Simulation summary

At the AM05 level, Zn₂PBr (space group I4̄2d, no. 122) shows a formation enthalpy of -0.4 eV per atom. According to HSE06, a neutral oxygen monovacancy (4-fold site) in Sr₂IrInO₆ (space group C2/m, no. 12) (30-site supercell) has a M_tot per cell of 4 μ_B and a largest local magnetic moment (spin contribution) of 1.015 μ_B. According to r2SCAN, a neutral chlorine-on-iodine antisite defect in NaCuClI (space group P3m1, no. 156) (supercell size: 36 atoms, reference: pure elements) (remark: doubtful: it includes the strain energy of another functional's geometry) has a formation energy of -0.5 eV. At the r2SCAN level, RhPt4Al5 (space group P4/m) shows a lattice constant a of 6.763 Å and a unit cell dimension c of 3.107 Å. According to PBEsol, aluminum substituting for silicon in Hf₆NiSi₂ (space group P6̄2m, no. 189) (sublattice concentration 1/6) has a ΔE_sub of 1.2 eV. According to r2SCAN, Rb₃KThSe₄ (space group P1, no. 1) has a formation enthalpy of -1.6 eV per atom. According to M06-2X, LiAgCuTaTe₄ (space group P222, no. 16) has a theoretical bandgap of 3.8 eV. According to PBEsol, bismuth substituting for niobium (site 1 of 2) in HfTaNb₄N₆ (space group P6̄m2, no. 187) (Bi doping level: 6.25%) has an average DOS within approximately ±0.4 eV of the Fermi level of 0.269 states/eV per atom. According to PBEsol, Cd₄S₃Te (space group Cm, no. 8) has an optical reflectivity at a wavelength of 589 nm of 23.88 %, a 589 nm refractive index of 2.873, an extinction coefficient at 589 nm of 0.310, a 193 nm refractive index of 1.840 and an extinction coefficient at 193 nm of 1.685. At the HSE06 level, the RbNaPb₂As₂ (112̄0) surface (space group P3m1, no. 156) (4.3-Å-thick slab) shows a theoretical bandgap of 1.3 eV. According to r2SCAN, the Ca₄In₂O (110) surface (space group I4₁/amd, no. 141) (8.6-Å-thick slab) has an average nearest-neighbor distance of 2.541 Å, a z_max − z_min of the slab's atomic positions of 7.598 Å and a shortest interatomic distance d_min of 2.216 Å. At the HSE06 level, the (11-20) surface of Hf2TaC2N (space group P3m1) (4.8 Å film) shows a work function of 3.6 eV. According to MS1, YAgS₂ (space group P4̄2₁m, no. 113) has a mh* (harmonic average over directions) of 0.671 m_0. At the r2SCAN+D3(BJ) level, a neutral Y vacancy in Y3PdZn3Si2 (space group P31m) (27-atom cell, from the pure elements) shows a formation energy of 4.0 eV. According to r2SCAN, neutral fluorine in an interstitial position in cubic BZO (40-site supercell) has a M_tot per cell of 1 μ_B and a largest local magnetic moment (spin contribution) of 0.621 μ_B. According to r2SCAN, the Mg₂Pd₂In₃ (100) surface (space group C2/m, no. 12) (13.7-Å-thick slab) has a γ_surf of 1.0 J/m². According to r2SCAN, the Y₅Au₄Al (101) surface (space group P4/mmm, no. 123) (10.5-Å-thick slab) has a work function of 3.6 eV. At the r2SCAN level, a neutral Rh vacancy (11-fold site) in Mg5Rh4Ga2 (space group P-1) (33-atom cell) shows a mean outward relaxation of the nearest neighbours around the defect of 0.014 Å and a largest displacement of a host atom of 0.417 Å. At the r2SCAN level, the (11-20) surface of InSn2Te3 (space group P-3m1) (6.6 Å film) shows an average nearest-neighbor distance of 3.042 Å, a z_max − z_min of the slab's atomic positions of 4.686 Å and a shortest interatomic distance d_min of 2.973 Å. According to PBEsol, Ge substituting for Al in In2AlN3 (space group P63mc) (1 in 8) has a theoretical widest DOS gap near the Fermi level EF of 0.210 eV and a theoretical HOMO-LUMO energy gap ΔEHL of 0.000 eV. At the HSE06 level, a (001) surface slab of PdAu₂Cu₂Zn₂ (around 12 Å in thickness, indices relative to the ordered structure's axes, outermost Au exchanged for Cd) (remark: doubtful) shows an average DOS within approximately ±0.2 eV of the Fermi level of 0.321 states/eV per atom. According to PET-OMat-S (machine-learned potential), a neutral scandium monovacancy in Sc₄TiAl₃ (space group P4/mmm, no. 123) (supercell size: 32 atoms, reference: pure elements) has a formation energy of 2.0 eV. According to PET-OMat-S+D3(BJ) (machine-learned potential), Bi₃As₅Te₆ (space group Pm, no. 6) has a Voigt–Reuss–Hill shear modulus of 21.96 GPa, a Young's modulus E in the Hill approximation of 56.32 GPa, an ω_max(Γ) of the simulation cell of 189.1 cm-1, a Bi₄Te₃–As₄Te₃ mixing energy (R3̄m endmembers as reference) of 24.92 meV/atom, a VRH Poisson's ratio of 0.282 and a longitudinal sound speed in the polycrystalline material of 3.137 km/s. When bulk AlAs (phase not stated) is measured, the band gap is 2.23 eV (4 K, indirect). According to HSE06@PBE, the wurtzite aluminium arsenide (112̄0) surface (space group P6₃mc, no. 186) (6.0-Å-thick slab) has a theoretical bandgap of 1.8 eV.